{"compound": "Zr2SnSSe5", "space_group": "Cm", "method": "r2SCAN+rVV10", "remark": "doubtful: it includes the strain energy of another functional's geometry", "E_form [eV atom⁻¹]": -1.18}
{"compound": "Sr2TiPtO6", "space_group": "P4/mbm", "method": "optB88-vdW", "remark": "doubtful: it includes the strain energy of another functional's geometry", "E_form [eV atom⁻¹]": -2.72}